At the r²SCAN level, the (112̄0) face of Sc₆IrO₁₂ (R3̄, no. 148) (Sc-terminated, with O beneath) shows a moment within spheres of topmost atoms (Ir) of 1.07 μB.
According to r²SCAN, a random alloy of NbCr₀.₂₅Ni₀.₇₅P (Pnma, no. 62) has a mean sizes of spin moments in atomic spheres (Cr) of 1.05 μB.
According to r²SCAN, the (100) face of MgCu2-type YPt₂ (terminated by a half-occupied layer of Y, with 2 Pt beneath) has a surface energy of 1.49 J/m².
At the r²SCAN+rVV10 with HSE06 band edges level, Se-site F in AgInSeS (Cc, no. 9) shows a transition level above valence band (+1/0) of 1.21 eV and a transition level below conduction band (+1/0) of 0.01 eV.
At the HSE level, the (010) surface of Mg2SnSe4 (Pnma) (ending in half a plane of MgSe2 over MgSnSe2, from the bulk band edges) shows an ionization potential of 6.12 eV.
According to r²SCAN, Ag6MnF12 (R-3) has a volume of 14.5 Å³ per atom.
According to r²SCAN, the (101̄0) face of CePdAs (P6₃/mmc, no. 194) (PdAs-terminated, with 2 Ce beneath) has a tensile surface stress averaged over directions of 1.3 N/m.
According to r²SCAN+rVV10 with HSE06 band edges, a Bi-site vacancy in La₄Bi₂S₉ (Pnma, no. 62) (site 4c at 0.43 0.25 0.44) (remark: further charges may be stable) has a transition level above valence band (+1/-1) of 0.70 eV, a transition level below conduction band (+1/-1) of 1.01 eV, a transition level above valence band (-1/-3) of 0.95 eV and a transition level below conduction band (-1/-3) of 0.75 eV.